When the (10$\bar{1}$2) facet of trigonal Lu$_{2}$NiGeF$_{2}$ in P3m1, #156 (no spin) is calculated with r2SCAN (remark: perhaps lowered by a distortion), the E$_{surf}$ is 0.78 J/m^2. When rhombohedral CdSnBr$_{6}$ in R$\bar{3}$, #148 is calculated with derived from G0W0 from HSE06, the ΔE$_{g}$ (G₀W₀ − HSE06) is 0.87 eV. We ran r2SCAN+rVV10 on monoclinic ZrW$_{2}$O$_{7}$ in P2$_{1}$, #4 and found that its volume per atom is 11.9 Å^3/atom. When monoclinic Ge$_{2}$S$_{4}$F in C2, #5 is calculated with r2SCAN+rVV10, the volume per atom is 22.8 Å^3/atom. We ran HSE06 on rhombohedral Li$_{3}$CaCuS$_{3}$ in R3m, #160 and found that its theoretical electronic band gap is 3.20 eV. We ran r2SCAN on PtInSi2 in P-1 and found that its volume per atom is 18.9 Å^3/atom. We ran r2SCAN on trigonal Mg$_{3}$Co$_{2}$Ru in P$\bar{3}$m1, #164 and found that its formation energy is 0.15 eV per atom. We ran r2SCAN+rVV10 on tetragonal AgMn$_{2}$AlTe$_{4}$ in I$\bar{4}$2m, #121 and found that its shear modulus G is 14 GPa and its Young's modulus (Y) is 38 GPa. We ran r2SCAN on trigonal In$_{9}$B in P$\bar{3}$m1, #164 and found that its volume per atom is 24.4 Å^3/atom. When orthorhombic Ga$_{2}$Sn$_{2}$O$_{5}$ in Pbcn, #60 is calculated with r2SCAN+rVV10, the crystal density is 6.08 g/cc, the decomposition energy (negative if stable) is 39 meV per atom and the cohesive energy is 4.83 eV per atom. We ran r2SCAN on W3Sn2 in Pmma and found that its crystal density is 11.40 g/cc, its decomposition energy (negative if stable) is 68 meV per atom, its cohesive energy is 6.02 eV per atom and its density of states at the Fermi energy is 0.30 per eV per atom. We ran r2SCAN on InTa3N6 in Pna21 and found that its crystal density is 9.91 g/cc, its decomposition energy (negative if stable) is 116 meV per atom and its cohesive energy is 6.42 eV per atom. When Ni3SnO5 in Pc is calculated with r2SCAN+U+rVV10, the volume per atom is 10.2 Å^3/atom. We ran r2SCAN on monoclinic Ca$_{4}$AuSb$_{3}$ in Cc, #9 and found that its crystal density is 5.17 g/cc, its decomposition energy (negative if stable) is 36 meV per atom and its cohesive energy is 3.51 eV per atom. When trigonal Sr$_{3}$MnGe$_{4}$As$_{2}$ in P$\bar{3}$m1, #164 is calculated with r2SCAN, the formation energy is -0.66 eV per atom. We ran r2SCAN+U on triclinic CaNiScO$_{4}$ in P$\bar{1}$, #2 (remark: the magnetic order is undecided) and found that its highest magnetic moment on any atom is 1.06 μ_B, its μ$_{0M}$ is 0.15 T, its modulus of the electron spin polarization P(E$_{F}$) is 100 % and its lowest energy among non-FM spin configurations, referenced to FM is 0.0 meV per magnetic atom. When orthorhombic Rb$_{2}$RuO$_{4}$ in Pnma, #62 is calculated with r2SCAN, the formation energy is -1.48 eV per atom. When orthorhombic Ti$_{4}$O$_{3}$N$_{2}$ in Immm, #71 is calculated with r2SCAN, the magnetization M is 0.00 μB/atom. When orthorhombic CoNiGe in Pnma, #62 is calculated with r2SCAN, the theoretical electronic band gap is 0.00 eV. When cubic Fr$_{2}$InCmCl$_{6}$ in Fm$\bar{3}$m, #225 (compare: mixture) is calculated with PBEsol, the V$_{PBEsol}$ is 36.05 Å^3/atom, the E$_{f}$ (PBEsol) is -1.858 eV per atom and the maximum local magnetic moment (PBEsol) is 6.53 μ_B. We ran r2SCAN on cubic NaBaTaReO$_{6}$ in F$\bar{4}$3m, #216 and found that its volume per atom is 12.8 Å^3/atom. We ran r2SCAN on triclinic PdHf$_{2}$O$_{5}$ in P1, #1 and found that its theoretical electronic band gap is 0.31 eV. When triclinic IrTaO$_{5}$ in P$\bar{1}$, #2 is calculated with r2SCAN+rVV10, the crystal density is 9.43 g/cc, the decomposition energy (negative if stable) is 121 meV per atom, the cohesive energy is 6.18 eV per atom and the density of states at the Fermi energy is 0.17 per eV per atom. We ran r2SCAN on BeO in P42/mnm and found that its shear modulus G is 140 GPa and its Young's modulus (Y) is 344 GPa. In experiments on BeO (P63mc), the Young's modulus is 400 GPa (ceramic, hot-pressed). In experiments on BeO (bromellite, P63mc), the shear modulus is 162 GPa (298 K).